AlGaIn₂Sb₄ (P-4m2, no. 115) was studied in BEEF-vdW, where its lowest zone-center optical phonon frequency (negative if imaginary) equals 41.27 1/cm. Zn5S2Te3 (I-4m2) was studied in MACE-MPA-0 (machine-learned potential), where its lowest zone-center optical phonon frequency (negative if imaginary) equals 39.80 1/cm. Within HSE06+D3, PH₂F₃ (Cmcm, no. 63) (under 1 GPa) is found to have a lowest zone-center optical phonon frequency (negative if imaginary) of -34.53 1/cm. Within DFT (PBEsol), Cd3S2Te (P3m1) is found to have a lowest zone-center optical phonon frequency (negative if imaginary) of 27.88 1/cm, a direction-averaged lattice contribution to the thermal conductivity at room temperature of 4.297 W/(m·K), a lattice thermal conductivity κ_⊥ (normal to c) at room temperature of 4.487 W/(m·K) and an orientation-averaged phonon thermal conductivity at room temperature for isotopically pure material of 4.374 W/(m·K). PbMg₂GePAs₃ (P1, no. 1) was studied in HSE06 hybrid DFT, where its lowest zone-center optical phonon frequency (negative if imaginary) equals 64.41 1/cm. Experiment gives unstrained GaN (hexagonal, P63mc) an electronic permittivity of 5.35 (298 K) and a refractive index of 2.33 (at 1240 nm, at 1 eV). wurtzite gallium nitride (P6₃mc, no. 186) (biaxially strained by +3% in the (10-10) plane, cell otherwise fixed) was studied in r2SCAN meta-GGA, where its lowest zone-center optical phonon frequency (negative if imaginary) equals 142.4 1/cm, its average high-frequency dielectric constant equals 5.750 and its long-wavelength index of refraction (isotropic average) equals 2.398. Within HSEsol, PbNiO₃ (R-3, no. 148) is found to have a lowest zone-center optical phonon frequency (negative if imaginary) of 89.36 1/cm. LiCu2PSe4 (I-42m) was studied in vdW-DF-cx, where its lowest zone-center optical phonon frequency (negative if imaginary) equals 16.27 1/cm. Within PET-OMat-S (machine-learned potential), Rh3Cu6InSn2 (C2/m) (+3% shear strain between [010] and [100]) is found to have a lowest zone-center optical phonon frequency (negative if imaginary) of 62.17 1/cm. Within PET-OMat-S+D3(BJ) (machine-learned potential), Bi₃SbSe₂Te₄ (R3m, no. 160) is found to have a lowest zone-center optical phonon frequency (negative if imaginary) of 19.59 1/cm. CdMg₂O₃ (Immm, no. 71) was studied in r2SCAN meta-GGA, where its lowest zone-center optical phonon frequency (negative if imaginary) equals 134.7 1/cm, its average high-frequency dielectric constant equals 3.782 and its long-wavelength index of refraction (isotropic average) equals 1.945. Hg₂Li₂PSb (R3m, no. 160) (-1.5% strain along [1-100], no Poisson relaxation) was studied in PET-MAD-S 1.6 (machine-learned potential), where its lowest zone-center optical phonon frequency (negative if imaginary) equals 23.30 1/cm. Within MACE-MPA-0 (machine-learned potential), Au₂GeSe₃ (Cc, no. 9) is found to have a lowest zone-center optical phonon frequency (negative if imaginary) of 20.77 1/cm. Within HSE06 hybrid DFT, AlZn₂Au₃ (Cmmm, no. 65) (under 10 GPa) is found to have a lowest zone-center optical phonon frequency (negative if imaginary) of 22.80 1/cm. BaSb₂Al₂O₇ (R32, no. 155) (+2.4% uniaxial deformation along [11-20]) was studied in r2SCAN meta-GGA, where its lowest zone-center optical phonon frequency (negative if imaginary) equals 47.93 1/cm, its average high-frequency dielectric constant equals 3.245 and its long-wavelength index of refraction (isotropic average) equals 1.801. Within DFT (PBEsol), Pt₂Ta (Immm, no. 71) is found to have a lowest zone-center optical phonon frequency (negative if imaginary) of 109.4 1/cm. Within DFT (PBEsol), IrNaSSe (R3m, no. 160) is found to have a lowest zone-center optical phonon frequency (negative if imaginary) of 110.4 1/cm. Within PET-OMAD-S+D3(BJ) (machine-learned potential), MgHgSi2As3P (P1) is found to have a lowest zone-center optical phonon frequency (negative if imaginary) of 35.01 1/cm. In3Al2N3As2 (R3m) was studied in r2SCAN meta-GGA, where its lowest zone-center optical phonon frequency (negative if imaginary) equals 30.43 1/cm. Zn₂NbHf (Fm-3m, no. 225) was studied in r2SCAN meta-GGA, where its lowest zone-center optical phonon frequency (negative if imaginary) equals 147.3 1/cm. Within PET-MAD-S 1.6 (machine-learned potential), In₃AlAs₃Bi (R3m, no. 160) (remark: metallic, and in good metals electrons carry most of the heat; the lattice part leaves out scattering by electrons, so may be too high) is found to have a lowest zone-center optical phonon frequency (negative if imaginary) of 28.64 1/cm, a direction-averaged lattice contribution to the thermal conductivity at room temperature of 5.727 W/(m·K), a lattice thermal conductivity κ_⊥ (normal to c) at room temperature of 6.975 W/(m·K) and an orientation-averaged phonon thermal conductivity at room temperature for isotopically pure material of 5.731 W/(m·K). GeBiTe3 (R-3) (+4.5% uniaxial strain along [1-100], other dimensions held) was studied in rVV10, where its lowest zone-center optical phonon frequency (negative if imaginary) equals 27.72 1/cm. InCuAgSc (F-43m, no. 216) (+1% (001) biaxial strain) was studied in HSE06 hybrid DFT, where its lowest zone-center optical phonon frequency (negative if imaginary) equals 102.4 1/cm. Within DFT (PBEsol), NaAsSe3 (C2/m) is found to have a lowest zone-center optical phonon frequency (negative if imaginary) of 24.75 1/cm.